DFT results

Within HSE06@PBE, calcium dicarbide (space group P$\bar{1}$) (starting from P$\bar{1}$ structure 1) is found to have a theoretical band gap of 2.71 eV.

Within PBEsol, RuMo$_2$Si$_6$ (space group P$\bar{3}$m1) (under 6 GPa) is found to have a theoretical band gap of 0.00 eV.

ordered W$_{0.75}$Mo$_{0.25}$Se$_{1.5}$Te$_{0.5}$ (space group Pm) (-1.6% (001) biaxial strain) was studied in PBE, where its theoretical band gap equals 0.84 eV.

BaBPF$_{10}$ (space group P$\bar{6}$2m) (under biaxial strain of +1.5% in the (0001) plane, other dimensions fixed) was studied in PBE, where its theoretical band gap equals 7.13 eV.